crystal & symmetry & system & functional & remark & change in the rigid work of separation per H atom (from the pure crystal's) [eV] \\
\hline
silicon carbide & P6_3mc & cleavage through a sheet of interstitial H in the (0001) plane, 4H polytype, areal density 6.1 H nm⁻² or 1 H per 2 primitive surface cells, neutral, fracture between atomic planes 1.89 Å apart, Si outermost on one fracture face and C on the other & r2SCAN meta-GGA & not checked against measurements; may depend on the slab's thickness & -4.32 \\